Computed values

Crystal; Space group; System; Functional; Mean outward shift of the defect site's first shell of neighbours [Å]; Largest shift of a host atom [Å]
ordered WS1.75Se0.25; No. 156; neutral W vacancy (VW) (site 4 of 4), 48-site supercell; PBE+D3(BJ); 0.002; 0.079
ordered Sc0.4In0.2Al0.4N; No. 166; neutral N vacancy (VN) (next to 3 Al and 3 Sc), 40-site supercell; GGA-PBEsol; 0.066; 0.081
HgCd2Te3; No. 119; neutral Hg vacancy (VHg), 30-site supercell; GGA-PBEsol; -0.317; 0.318
ordered Ge0.25Si0.75O2; No. 10; neutral Si vacancy (VSi) (site 2 of 2), 48-site supercell; GGA-PBE; 0.144; 0.176
lithium iodate; No. 143; neutral I vacancy (VI), 30-site supercell; r2SCAN meta-GGA; 0.576; 1.668
ZrHfCN; No. 156; neutral Hf vacancy (VHf), 36-site supercell; DFT-LDA; 0.118; 0.145
SnSi11; P-4m2; neutral Si vacancy (site 5 of 6), 24-atom cell; GGA-PBEsol; -0.145; 1.115
NbMoS2Se2; No. 156; neutral Nb antisite on the Mo site (NbMo), 24-site supercell; PBE+D3(BJ); 0.029; 0.038
ordered Zr0.25Ti0.75Si2; No. 8; neutral Si antisite on the Ti site (SiTi) (site 1 of 2), 24-site supercell; GGA-PBEsol; 0.013; 0.137
Ni2SrAs2; No. 139; neutral As vacancy (VAs), (001) biaxial strain ε = +3% (indexed on the ordered crystal's axes), 25 atoms per cell; GGA-PBE; 0.591; 0.599
ordered Sc0.25In0.25Al0.5N; No. 82; neutral Sc vacancy (VSc), 32-site supercell; GGA-PBEsol; 0.388; 0.391
LiInO; No. 65; neutral Li vacancy (VLi), (110) biaxial strain ε = -0.8% (indexed on the ordered crystal's axes), 24 atoms per cell; DFT-LDA; 0.134; 0.409
GeSiN2O; No. 8; neutral N vacancy (VN) (next to 1 Ge and 2 Si), 30-site supercell; GGA-PBEsol; -0.065; 0.420
NiPtSi2; No. 6; neutral Pt vacancy (VPt) (site 3 of 3), 24-site supercell; r2SCAN meta-GGA; -0.093; 0.140
zinc-blende InAs; F-43m; neutral In-on-As antisite, 32-atom cell; GGA-PBEsol; 0.113; 0.113
ordered Bi2S1.5Te1.5; No. 1; neutral Te vacancy (VTe) (next to 6 Bi), 30-site supercell; PBE+D3(BJ); -0.200; 0.416
ZnHgCdS3; No. 156; neutral S vacancy (VS) (next to 3 Cd and 1 Hg), (0001) biaxial strain ε = +2% (indexed on the ordered crystal's axes), 24 atoms per cell; GGA-PBE; -0.219; 1.530
RuCuAl2; Amm2; neutral Ru vacancy (next to 8 Al, 1 Cu and 5 Ru), 24-atom cell; GGA-PBEsol; -0.014; 0.066
LuCaNa3Se4; No. 215; neutral Na antisite on the Lu site (NaLu), 36-site supercell; GGA-PBEsol; 0.431; 0.431
alpha-V2O5; Pmmn; neutral O vacancy (3-fold site), 28-atom cell; GGA-PBEsol; -0.057; 2.642
WTi3C2; No. 46; neutral C vacancy (VC) (next to 4 Ti and 2 W), 24-site supercell; r2SCAN meta-GGA; 0.000; 0.089
ordered Ta0.8Nb0.2N; No. 187; neutral N vacancy (VN) (site 3 of 3), 40-site supercell; GGA-PBEsol; 0.009; 0.020
Cu2ZnSnS4; I-42m; neutral Sn vacancy, 32-atom cell; GGA-PBEsol; -0.168; 0.173
Föppl-structure lithium peroxide; -; neutral Li vacancy (VLi) (site 1 of 2), 32-site supercell; r2SCAN meta-GGA; 0.081; 0.121